First-principles data

When hexagonal Sc6RuP2 [P-62m] is calculated with optB88-vdW, the atomic volume is 19.2 Å^3/atom.